First-principles data

Q: What does DFT-HSE06 give for low-density a-InGaZnO4 (5.53 g/cm³) with interstitial F (at a site where it rests at charge -1 as a fluoride ion, with F bonded to Zn at 1.99 Å, In at 2.22 Å, Zn at 2.25 Å, In at 2.52 Å, Fermi level at the conduction band minimum, against ½F2) (remark: a learned potential made the glass; not checked against measurements; one site in one model)?
A: The formation energy in charge state -1 is -3.31 eV.

Q: What does HSE06 (partly with r2SCAN force constants) + T-matrix and Boltzmann transport give for Mg on C's site in C [Fd-3m] (charge +1, 3 unpaired electrons, no free-carrier scattering) (remark: the same calculation in r2SCAN missed its lab check on dopants that give free carriers; leaves out scattering by the defect's spin or reorientation; from a small supercell, whose images affect the defect strongly)?
A: The number density of defects degrading the 300 K lattice thermal conductivity by 10% is 1.6e+18 cm^-3 and the number density of defects degrading the 300 K lattice thermal conductivity by 50% is 2.4e+19 cm^-3.

Task: estimate the harmonic transition-state theory on r2SCAN+rVV10//rev-vdW-DF2 result for the reaction Al(CH3)2BrCl* + TiBr3* → Ti(CH3)Br3* + Al(CH3)BrCl* on Al-terminated γ-TiAl(110) (remark: the same calculation in rev-vdW-DF2 missed its lab check on barriers; the energy of spin polarization is rev-vdW-DF2's; only an estimate, as no saddle converged; the slab's lower magnetic state isn't used; further bonds break past the saddle).
Answer: log10 of the forward rate constant in s⁻¹ at 200 °C, per site at unit coverages 3.4, log10 of the forward rate constant in s⁻¹ at 300 °C, per site at unit coverages 4.9 and log10 of the forward rate constant in s⁻¹ at 400 °C, per site at unit coverages 5.8

Q: What does DFT-HSE06 give for a vacancy of Al next to a vacancy of O in θ-Al2O3 [C2/m] (in its lowest form at each charge) (remark: not checked against measurements)?
A: The Ω_rel for q = -1 with EF at the valence-band maximum is -2.3 Å³, the defect relaxation volume in charge state -1 at EF = E_CBM is -9.6 Å³, the formation energy shift per percent of tensile biaxial (001) strain, q = -1, at EF = EV is 189 meV/% and the rate of change of formation energy with axial tensile strain, stress applied along [100] only, charge -1, electron chemical potential at the valence band maximum is -16 meV/%.

Task: estimate the r2SCAN + T-matrix and Boltzmann transport result for O(i) in zinc-blende BP [F-43m] (charge q = 0, n_def = 1×10²⁰ cm⁻³) (remark: this method missed its lab check; rough, as an atom is too loosely held to be harmonic).
Answer: average phonon-defect relaxation rate 1/τ at 1.5 THz, force-constant change only 0.019 ns⁻¹, average phonon-defect relaxation rate 1/τ at 2 THz, force-constant change only 0.11 ns⁻¹, average phonon-defect relaxation rate 1/τ at 3 THz, force-constant change only 18 ns⁻¹, average phonon-defect relaxation rate 1/τ at 4 THz, force-constant change only 23 ns⁻¹, average phonon-defect relaxation rate 1/τ at 6 THz, force-constant change only 23 ns⁻¹ and average phonon-defect relaxation rate 1/τ at 8 THz, force-constant change only 65 ns⁻¹

Q: What does rev-vdW-DF2//r2SCAN+rVV10 give for the reaction MgBr* + F* → Mg vacancy + MgFBr(g) at a top Mg atom (originally bonded to 5 F) on (110) surface of MgF2 (1.58 nm² supercell) (remark: not checked against measurements; a state may be metastable)?
A: The energy to desorb the etch product is 4.16 eV.

Task: estimate the r2SCAN+rVV10 result for the band of the antisymmetric C-H stretch of CH3 bonded to Si (6 modes per cell) at the reacting site after the step N-H* + SiMe3(NMe2) → N-SiMe3* + HNMe2 on α-cristobalite SiO2(101) with 4.9 NH2 per nm² (1.6 nm² cell) (remark: one of several forms of this termination; the product may have lower forms).
Answer: d_avg of the bonds involved in the stretching mode 1.094 Å and longitudinal interatomic force constant (Cartesian IFC) of the bond 30.0 eV/Å²

Q: What does transition-state theory on optB88-vdW//r2SCAN+rVV10 give for the reaction [C4H10N]* + MoCl5 → Cl* + [C4H10N]MoCl4* at a full inhibitor layer of butylamine (bound by BuNH2 → C4H10N* + ½ H2; 5.9 per nm²), less one molecule per cell, on clean Mo(110) (10 Pa gas pressure, 1.54 nm² cell) (remark: not checked against measurements; from a constrained structure, not a true saddle; the top may be a constrained point on the way into the layer; with estimated vibrations)?
A: The log10 of the reactive sticking coefficient at 400 °C is 0.0.

Q: What does transition-state theory on optB88-vdW//r2SCAN+rVV10 give for the reaction Hf(OiPr)4 → Hf(OiPr)3* + OiPr* (Hf(OiPr)4 = tetraisopropoxohafnium) at a full inhibitor layer of butanethiol (bound by BuSH → C4H9S* + ½ H2; 6.1 per nm²) on clean Cu(111) (10 Pa gas pressure, 1.48 nm² cell) (remark: not checked against measurements; a structure isn't fully relaxed; a surface atom is drawn up, over an unknown barrier; from a constrained structure, not a true saddle; its electronic state is in doubt; the final products' energy is unknown; with estimated vibrations)?
A: The log10 of the net rate per site in s⁻¹ at 150 °C, ignoring competing reactions is -40.4, the log10 of the net rate per site in s⁻¹ at 250 °C, ignoring competing reactions is -33.5 and the log10 of the net rate per site in s⁻¹ at 350 °C, ignoring competing reactions is -28.8.

Q: What does DFT-PBEsol give for Pd2Be [I4/mmm] (r2SCAN structure)?
A: The ballistic conductance per unit area across the (001) plane is 0.754 ×10¹⁵ S/m², the ballistic conductance per unit area across the (100) plane is 0.890 ×10¹⁵ S/m², the ballistic conductance per unit area across the (110) plane is 0.892 ×10¹⁵ S/m², the ballistic conductance per unit area across the (101) plane is 0.864 ×10¹⁵ S/m² and the ballistic conductance per unit area across the (111) plane is 0.893 ×10¹⁵ S/m².

Q: What does r2SCAN+rVV10 give for one triplet O2 molecule in a-SiBCN (8 at.% H, Si28B24N54C8H10 supercell) (most favorable site in one cell, center to nearest glass atom 3 Å before insertion, shortest contact after insertion 2.60 Å for O–H) (remark: not checked against measurements; the glass is a bond-switching model; the search can miss sites where the gas takes an electron or reacts)?
A: The incorporation energy relative to the isolated gas species (negative if bound) is -0.38 eV and the zero-point energy (ZPE) contribution to the energy of solution is 0.02 eV.

Q: What does r2SCAN+rVV10 give for anatase TiO2 with 2 Ga for Ti and 2 interstitial H in 8 formula units (lowest arrangement found, stress-free, space group P21, the ideal anatase cell's axes a ≤ b) (remark: this method missed its lab check)?
A: The soft phonon frequency for polarization along a is 258 cm^-1, the soft phonon frequency for polarization along b is 258 cm^-1, the ω_soft (E ∥ c) is 296 cm^-1, the soft-mode dielectric strength normalised to the sum over all polar phonons (E ∥ a) is 0.15, the relative contribution of the soft mode to the lattice dielectric constant along b is 0.15 and the fractional soft-mode contribution to ε_ion along c is 0.44.

Task: estimate the detailed balance with unit sticking on rev-vdW-DF2 result for CH3N(CH3)CH2C(CH3)O adsorbed on the Ni (111) facet (remark: this method missed its lab check on binding energies).
Answer: log10 k_des(200 °C) in s⁻¹ 3.7, log10 k_des(300 °C) in s⁻¹ 6.5 and log10 k_des(400 °C) in s⁻¹ 8.5

Task: estimate the rev-vdW-DF2 result for the reaction Ru(dmpd)2* + H* → Ru(dmpd)* + Hdmpd* on Ru(0001) precovered with 5.0 H per nm² (1.59 nm² cell, Hdmpd: 2,4-dimethyl-1,3-pentadiene, dmpd: 2,4-dimethylpentadienyl) (remark: the search may have missed a lower arrangement of the layer; the barrier may be too low, as DFT didn't follow the whole path; DFT didn't follow the whole path).
Answer: breaking Ru-C bond distance at the TS 2.16 Å, TS C···H distance (bond formation) 1.64 Å, transition-state imaginary-mode wavenumber with immobile slab atoms, sign dropped 760 cm^-1, net atomic Bader charges summed over the adsorbate in the transition state -0.28 e and E_ZPE(TS) − E_ZPE(IS) -0.18 eV

Q: What does RPBE//rev-vdW-DF2 give for I–Si bond cleavage in adsorbed SiI, leaving I* and Si*, on tetragonal WSi2(112) with Si termination (remark: not checked against measurements)?
A: The ΔE_rxn (species adsorbed separately) is -0.54 eV.

Q: What does ωB97M-V//ωB97X-D3(BJ) give for the gas-phase dissociative ionization e⁻ + SiH3Et → SiH2Et + H⁺ + 2 e⁻ (remark: not checked against measurements)?
A: The thermochemical threshold Eth(0 K) is 17.41 eV.

Task: estimate the r2SCAN+rVV10 result for a 3-atom W cluster on 4H-SiC(0001), with one H on each top Si atom (lowest form found, including any reaction with the surface) (remark: it reacts with the surface, and a lower structure may well be missing).
Answer: r_min(W-W) within the cluster 2.29 Å, shortest interatomic distance to H in the surface 1.73 Å, cluster net charge from Bader analysis 1.75 e, sum of the Hirshfeld spin moments of the cluster atoms 0.0 μ_B and adhesion energy relative to the free cluster frozen in its supported geometry (positive = bound) 6.66 eV

Q: What does DFT-r2SCAN give for B at the fcc Ir Σ9 (221)[1-10] symmetric tilt GB (most stable interstitial site, solute coverage of 1 atom per 0.89 nm²) (remark: this method missed its lab check)?
A: The energy change on moving the solute from an interstitial site in bulk Ir to the segregation site is -1.74 eV.

Q: What does rev-vdW-DF2 give for a parallel bilayer of PtS2 on H-MoTe2 in AbA AbC stacking (stacking listed bottom to top, anions in uppercase, layers strained to a common in-plane lattice constant) (remark: not checked against measurements; sensitive to the choice of valence shells)?
A: The energy change on going from AbA BcA to this stacking is 114.90 meV per unit cell and the interlayer distance between facing atomic planes is 3.881 Å.

Q: What does r2SCAN+rVV10//rev-vdW-DF2 give for the reaction Co(CH3CH(CH2)NC(CH3)NCH(CH3)CH3)* → Co* + CH3CH(CH2)NC(CH3)NCH(CH3)CH3* on Co/Si-terminated CoSi(100) (remark: the same calculation in rev-vdW-DF2 missed its lab check; the energy of spin polarization is rev-vdW-DF2's; DFT didn't follow the whole path; the slab's lower magnetic state isn't used)?
A: The transition-state energy relative to the adsorbed reactant is 1.12 eV.

Q: What does HSE06+rVV10 on r2SCAN+rVV10 geometries give for isolated Ag atom on defective free-standing ML 1H-MoSe2 (one V_Se, upper Se sublayer) (remark: the same calculation in r2SCAN+rVV10 missed its lab check)?
A: The binding energy at the most stable site, relative to the free atom (positive = bound) is 2.82 eV, the transition-state energy relative to the isolated atom, for passage through the sheet is 1.87 eV, the energy of the lowest-energy site referenced to the adatom on the pristine sheet is -2.08 eV and the saddle-point energy for permeation through the sheet, relative to an adatom on the pristine sheet is 2.61 eV.

Task: estimate the HSE06 on r2SCAN+rVV10 geometries result for a free-standing Hf0.5Zr0.5O2 slab (parent phase: tetragonal P42/nmc, orientation: (110), cation layers: 2) (3.6 x 3.6 x 5.2 Å reference cell for hkl, interleaved Hf and Zr planes, top and bottom surfaces each with 2 H2O adsorbed per 26 Å² cell) (remark: not checked against measurements; sensitive to the arrangement of H).
Answer: absolute vacuum-level difference between the two surfaces 0.02 eV

Q: What does DFT-r2SCAN give for an O atom (bonded to 4 In; 3.57 Å from the defect) at interstitial H (charge -1; as a hydroxyl; nearest metals Zn at 2.4 Å, Zn at 2.4 Å, Zn at 2.5 Å, Ga at 2.8 Å and In at 3.0 Å) in amorphous In-Ga-Zn oxide (In:Ga:Zn = 1:1:2) (remark: such values missed their lab check; a learned potential made the glass; it may ionize in a larger cell; metals trap two of the electrons, and in HSE06 such forms are almost never as stable as charge +1; the sign means little, as η is near 1)?
A: The ¹⁷O quadrupole coupling C_Q (eQV_zz/h) is -1.78 MHz and the η (EFG) is 0.99.

Q: What does DFT-PBEsol give for an O vacancy in a stack of monoclinic HfO2(010) sandwiched between W(110) electrodes (at interface 2, 1.3 Å away from the last atomic plane of the electrode, bonded to 1×Hf and 3×W, 9.4×10¹³ cm⁻²) (remark: one site in one model; includes a wider rearrangement of the stack; not checked against measurements)?
A: The formation energy with EF at the electrode Fermi level, relative to O2 molecules is 4.50 eV, the O scavenging energy, site to electrode interstitial (negative if favorable) is 4.56 eV and the energy cost of taking O from this site to the nearer interface (negative = energy gain) is 0.21 eV.